DFT results

r2SCAN gives BaGe2Se4Sr (space group P2/m) a density of 5.065 g/cm³, a mean distance to the nearest neighbour of 2.967 Å, a lattice constant a of 7.451 Å, a lattice constant b of 4.295 Å, a lattice constant c of 7.452 Å and a β of the conventional cell of 109.4 °.

rVV10 gives C28H14Br2N4 (space group P-1) a lowest optical phonon at the zone centre (negative if imaginary) of 46.99 cm⁻¹.

r2SCAN+rVV10 predicts that AlCa4Ni4 (space group C2/m) (+0.75% equibiaxial strain in (010)) has a volume of 20.3 Å³ per atom.

r2SCAN+rVV10 predicts that CrMo5N6 (space group C2/m) has a volume of 9.8 Å³ per atom.